## rhombohedral scandium trihydroxide (R-3)
r²SCAN results
conduction-band effective mass: 3.00 m_0

## triclinic KIn2TiCl6 (P-1)
r2SCAN+U+rVV10 results
conduction-band effective mass: 4.70 m_0

## tetragonal BIT
r²SCAN results
conduction-band effective mass: 0.93 m_0

## cubic Tl3NbS4 (I-43m)
r2SCAN+rVV10 results
conduction-band effective mass: 1.70 m_0